DFT results

r2SCAN+rVV10 gives Ruddlesden-Popper Sr3Ti2O7 with 2 Hf for Ti in 2 formula units (lowest arrangement found, stress-free, space group Cc) (remark: not checked against measurements) a maximum deviation of oxygen from its ideal crystallographic position of 0.49 Å.
r2SCAN+rVV10 gives anatase TiO2:Sc,Sb (1 Sc and 1 Sb at Ti sites, 8-formula-unit cell) (most stable configuration found, cell and ions fully relaxed, Cm symmetry) (remark: not checked against measurements) a maximum deviation of oxygen from its ideal crystallographic position of 0.13 Å.